Computed values

r2SCAN+rVV10 gives SiH3(NiPr2) adsorbed on a clean amorphous InGaZnO4 surface (coverage 0.86 per nm², reacted: split into SiC6H16N (on Ga and O) and H (on Zn), 1 Si-H bond opened) (remark: not checked against measurements; one small patch, and a learned potential made the glass; other products may be lower) a reactive adsorption energy from the gas (negative if exothermic) of -3.06 eV.
r2SCAN+rVV10 predicts that a free-standing Hf0.5Zr0.5O2 slab (parent phase: tetragonal P42/nmc, orientation: (100), cation layers: 8) (Miller indices referred to a 3.6 × 3.6 × 5.2 Å cell, alternating Hf and Zr planes, under -3% biaxial strain, clean surfaces) (remark: not checked against measurements; the film left that phase as it relaxed, and what it became depends on the search) has a bond length averaged over cation layer 7 counting inward from the surface with the higher vacuum level E_vac of 2.117 Å and a bond length averaged over cation layer 8 counting inward from the surface with the higher vacuum level E_vac of 2.112 Å.
r2SCAN+rVV10//rev-vdW-DF2 predicts that the Langmuir–Hinshelwood step cyclo[CCHCHCHCHCH](a) + O(a) → cyclo[CCCHCHCHCH](a) + OH(a) over Mo(321) (remark: the same calculation in rev-vdW-DF2 missed its lab check) has a reaction barrier referenced to the separately adsorbed reactants of 1.23 eV.
r2SCAN with HSE06 band edges + a polaron self-interaction correction predicts that Ba on Hf's site in monoclinic HfO2 (P21/c) (remark: such peaks were too low in GaN) has a peak emission energy Eem for electron capture at charge -1 (if radiative) of 2.61 eV.
r2SCAN meta-GGA gives the complex formed by a vacant oxygen site and a boron substitutional on silicon (VO–BSi) in quartz (silicon dioxide) (P3_221) (charge +1, C1 symmetry, local vibrational mode: the 3rd highest of 4, in a phonon gap) a fractional contribution of a nearby silicon atom to the kinetic energy of the mode (3rd highest of 3 such contributions) of 0.02.
r2SCAN meta-GGA gives Hf0.5Zr0.5O2:Sc (Pca2₁, 6.25% cation-site substitution, 1.56% of O sites vacant for charge balance) (single-domain (111) epitaxial film at +1% in-plane biaxial strain, single Hf15Zr15Sc2O63 SQS, 1 ∥ long axis, 3 ∥ polarization defined relative to the fluorite phase) (remark: not checked against measurements) an effective thin-film piezoelectric coefficient d33,f (substrate-clamped, along the surface normal) of -0.98 pm/V.
r2SCAN meta-GGA gives an extra In atom in amorphous SiO2 of low density (charge 0, mean over cells' lowest sites) (remark: not checked against measurements; the glass is a bond-switching model) an E_sol vs. bulk In of 2.10 eV and a solution energy relative to a free In atom of -0.30 eV.
HSE06 hybrid DFT predicts that O on C's site next to O on C's site in C (Fd-3m) (in its lowest form at each charge) (remark: the spin is unsure) has a lowest principal value of the force dipole tensor at defect charge q = 0 (positive when it dilates the crystal) of -8.2 eV, a middle principal value of the elastic dipole tensor Pij at q = 0 (positive = expands the crystal) of 18.9 eV and a largest principal value of the elastic dipole tensor in charge state 0 (positive for lattice expansion) of 41.8 eV.
r2SCAN ΔSCF on r2SCAN+rVV10 geometries predicts that an F atom (in C2F3O2; bonded to C; one of 3 alike) of the adsorbed product of the step OH* + CF3COOH → O2CCF3* + H2O on hydroxylated m-ZrO2(-111) at a bridging OH coverage of 4.5 nm⁻² (θ = 0.75 nm⁻²) (remark: its lab check passed, but had no case like this; the product may have lower forms) has a F 1s binding energy (referenced to the vacuum level of the adsorbate-free surface, calibrated to one measured line) of 693.10 eV.
ωB97M-V//ωB97X-D3(BJ) gives gas-phase negative ion formation via e⁻ + B(GeH3)Cl2 → B(GeH3)Cl⁻ + Cl (remark: not checked against measurements; a ground state's spin is unsure) a 0 K thermochemical threshold energy of 4.03 eV.
DD-PBE0 on HSE06 geometries predicts that the complex formed by a hydrogen interstitial defect and a vacant aluminum site (H_i–Va_Al) in wurtzite aluminum nitride (P6_3mc) (charge 0, spin 1, about Cs symmetry, nucleus: Al with 4 N at 1.84 to 1.92 Å, 4.55 Å from the atom with the most spin) has a ²⁷Al nuclear quadrupole coupling constant (NQCC) of -5.26 MHz and a net unpaired spin inside the atomic Voronoi polyhedron of 0.002 electrons.
DFT (PBEsol) gives Cu_4 on ML 1T-HfS2 (lowest-lying isomer found, unreacted with the support) (remark: the same calculation in r2SCAN+rVV10 missed its lab check) an Eb/n relative to isolated adatoms (positive = attractive) of -0.40 eV, a single-atom removal energy, referenced to an isolated adatom on the surface of -0.04 eV, a per-atom energy with the bulk metal as zero of 1.19 eV, a binding energy per atom relative to free atoms (positive = bound) of 2.88 eV and a fragmentation energy, N → 2 + 2 atoms, both fragments adsorbed of -0.14 eV.